Calculated properties

Ti₃Nb₂Ru₅ (101) in P4/mmm (film 6.0 angstroms in thickness) was studied in r2SCAN, where its density of states within about 0.2 eV of the Fermi energy equals 0.938 states/eV per atom.
The (010) surface of Ni3AgSn3 in Cm (8.2 Å film) was studied in PBEsol, where its density of states within about 0.2 eV of the Fermi energy equals 0.635 states/eV per atom.
A slab model of the (0001) surface of Sc₃Zr (approximately 8 Å thick) was studied in r2SCAN, where its density of states within about 0.2 eV of the Fermi energy equals 1.651 states/eV per atom.
Within PBEsol, the (101) surface of Hf4FePt in P4/mcc (8.3 Å film) is found to have a density of states within about 0.2 eV of the Fermi energy of 1.096 states/eV per atom.
TiRuSi (010) in Pnma (film 5.9 angstroms in thickness) was studied in r2SCAN+D3(BJ)+SOC, where its density of states within about 0.2 eV of the Fermi energy equals 0.681 states/eV per atom.
Within PBEsol, In₆P₂As₃Sb (110) in P2/m (film 10.3 angstroms in thickness) is found to have a density of states within about 0.2 eV of the Fermi energy of 0.267 states/eV per atom.
Y₄PdZn₂Al in R3̄m was studied in r2SCAN, where its density of states within about 0.2 eV of the Fermi energy equals 0.576 states/eV per atom.
Within LDA, Hf₂WGa₂ (100) in P4/mbm (film 6.9 angstroms in thickness) is found to have a density of states within about 0.2 eV of the Fermi energy of 0.757 states/eV per atom.
MgYPdAg (110) in F4̄3m (film 7.2 angstroms in thickness) was studied in r2SCAN (remark: doubtful), where its density of states within about 0.2 eV of the Fermi energy equals 0.622 states/eV per atom.
Within LDA, ZrTi₂WN₂ (010) in Amm2 (film 13.8 angstroms in thickness) is found to have a density of states within about 0.2 eV of the Fermi energy of 0.753 states/eV per atom.
Within HSE06, Ir₂Si (010) in Pnma (film 4.0 angstroms in thickness) is found to have a density of states within about 0.2 eV of the Fermi energy of 0.606 states/eV per atom.
RhPd₃ in I4/mmm was studied in HSE06, where its density of states within about 0.2 eV of the Fermi energy equals 0.530 states/eV per atom, its degree of spin polarisation around E_F equals -70.44 % and its largest on-site spin moment equals 1.552 Bohr magnetons.